DFT results

Calculations on a two-atom system of uncharged Ti and Ba in free space (lowest state found, referenced to the free atoms) with scalar-relativistic Hartree-Fock (remark: not checked against measurements) yield an interaction energy at a separation of 0.7 Å of 650.0 eV, an interaction energy at a separation of 0.8 Å of 416.4 eV, an interaction energy at a separation of 0.9 Å of 279.2 eV, an interaction energy at a separation of 1 Å of 187.5 eV, an interaction energy at a separation of 1.1 Å of 125.3 eV and an interaction energy at a separation of 1.2 Å of 85.74 eV.
Calculations on an isolated pair of neutral Sc and Hf atoms (lowest electronic state found, relative to the separate atoms) with scalar-relativistic PBE0 (remark: not checked against measurements) yield an interaction energy at a separation of 0.3 Å of 8564.1 eV, an interaction energy at a separation of 0.35 Å of 5704.5 eV, an interaction energy at a separation of 0.4 Å of 3901.9 eV, an interaction energy at a separation of 0.45 Å of 2715.8 eV, an interaction energy at a separation of 0.5 Å of 1936.5 eV and an interaction energy at a separation of 0.6 Å of 1057.0 eV.